r2SCAN+rVV10 gives a wurtzite GaN (0001) slab model (space group P63mc, 2 cation layers, no substrate) (bare, faces named by its polarization as cut) (remark: not checked against measurements; the film left that phase as it relaxed, and what it became depends on the search) a mean M–(μ_3-N) bond distance on the face with negative bound charge of 1.84 Å and an avg. N Bader charge (bound to 3 cations, negative polar face) of -1.64 e. r2SCAN+rVV10 predicts that a free-standing (0001) film of 3 cation layers cut from wurtzite (P63mc) AlN (2×2 cell, with 3 × (OH⁻ added on the positive face and H⁺ added on the negative face) per 33 Å² cell) (remark: not checked against measurements) has a mean M–(μ_3-N) bond distance on the face with negative bound charge of 1.81 Å, an avg. N Bader charge (bound to 3 cations, negative polar face) of -2.36 e, a mean bond length ⟨d⟩ between NH and its 3 cation neighbours on the face with negative bound charge of 1.90 Å and an avg. Bader partial charge of NH (bound to 3 cations, negative polar surface) of -1.63 e. r2SCAN+rVV10 predicts that a free-standing rutile (P42/mnm) SnO2(110) slab with 4 cation layers (2×1 cell, with 2 × (O replaced by NH) on each face per 43 Å² cell) (remark: not checked against measurements) has an average bond length d_avg of surface N coordinated to 3 metal atoms of 2.05 Å, an average Bader charge of 3-fold coordinated surface N of -1.51 e, a ⟨dM–NH2⟩ for surface μ_2-NH2 of 2.17 Å, an average Bader charge of surface NH2 bonded to 2 cations of -0.49 e, an average bond length d_avg of surface O coordinated to 2 metal atoms of 1.99 Å and an average Bader charge of 2-fold coordinated surface O of -1.25 e.